diamond-cubic Ge (Fd-3m), Ga on Ge's site next to Sb on Ge's site, at the measured lattice, charge 0, atom: Sb with 1 Ga at 2.61 Å and 3 Ge at 2.61 Å, part of the defect by r²SCAN ΔSCF (remark: such values missed their lab check, which had only other elements; one k-point can split like atoms by about 0.3 eV) → Sb 3d core-level binding energy shift relative to substitutional Sb on the Ge site in charge state +1 -0.47 eV, initial-state contribution to the Sb 3d core-level shift relative to substitutional Sb on the Ge site in charge state +1 -0.49 eV, final-state component of the Sb 3d CLS (vs. Sb_Ge with q = +1) 0.02 eV
c-Si, pair made of platinum on a lattice site and antimony on a lattice site, charge -1, atom: Sb with 3 Si at 2.53 to 2.54 Å and 1 Pt at 2.55 Å, part of the defect by PBEsol ΔSCF on r²SCAN geometries (remark: such values missed their lab check, which had only other elements; the ground state's spin is unsure; one k-point can split like atoms by about 0.3 eV) → Sb 3d core-level binding energy shift relative to substitutional Sb on the Si site in charge state +1 -1.16 eV